Computed values

Calculations on Ba2Mg4GaSn3 (P-4m2) (+0.5% uniaxial strain along [001]) with r²SCAN yield a density of states within about 0.2 eV of the Fermi level of 0.353 states/eV per atom, an energy relative to the unstrained cell of 0.040 meV/atom and a uniaxial stress, positive in tension of 0.275 GPa.
Calculations on PbMnZnF$_6$ (No. 149) with GGA-PBEsol (remark: doubtful) yield a hole mass (harmonic mean over directions) of 5.092 m_e.
With r²SCAN, we obtain for La2Pt8P (Amm2) a density of states within about 0.4 eV of the Fermi level of 0.429 states/eV per atom.
With HSE06, we obtain for Fe$_2$CrCSn (No. 123) (+2% biaxial strain in the (001) plane, other dimensions held) a calculated band gap of 0.00 eV.
Calculations on NiSbO$_2$ (No. 20) (spins alternating (001) planes) with LDA yield a density of states within about 0.4 eV of the Fermi level of 0.431 states/eV per atom and a largest spin moment on one atom of 0.774 μB.
With PBEsol+U, we obtain for Ba$_2$TiSnO$_6$ (No. 123) a calculated smallest direct gap of 2.966 eV.
Calculations on Ga$_7$P$_2$As$_3$Sb$_2$ (No. 8) with PET-MAD-S 1.6+D3(BJ) (machine-learned potential) (remark: without LO-TO splitting) yield a top optical phonon of 361 cm⁻¹.
Calculations on CsClF6 (R-3) with r²SCAN yield a median energy of the optical transitions of 7.151 eV.
Calculations on ordered BaSi$_{0.25}$Ge$_{0.75}$ (No. 8) (-0.8% uniaxial strain along [010]) with HSE06 yield a calculated band gap of 0.00 eV.
Calculations on Ga$_2$AlAs$_3$ (No. 21) with M11 yield a calculated smallest direct gap of 5.524 eV.
With r²SCAN, we obtain for TaNb6VC4 (P3m1) an energy of formation of -0.61 eV per atom.
With optB86b-vdW, we obtain for MnSi$_6$ (No. 63) (on the lattice of MnAl6) a net moment of 0.19 μB per atom.